Formula  System  Functional  Remark  H binding energy, positive when bound, referenced to 2 separate H_i 5.3 Å into a-In3GaZn2O8, EF at the VBM of a-In3GaZn2O8 [eV]  Binding energy, positive = bound, referenced to 2 separate H interstitial atoms 5.3 Å into the amorphous In3GaZn2O8, at EF = E_mid(a-In3GaZn2O8) [eV]
missing O atom with 2 H atoms added, near the boundary of amorphous Al2O3 on amorphous In3GaZn2O8  d_int = 2.6 Å (in a-In3GaZn2O8, from interface #1)  HSE  one site in one model; the defect moves or rebonds away from this site; a lower structure may be missing; the passivant doesn't stay bonded at the defect; an unsure charge correction; not checked against measurements  -1.86  -1.86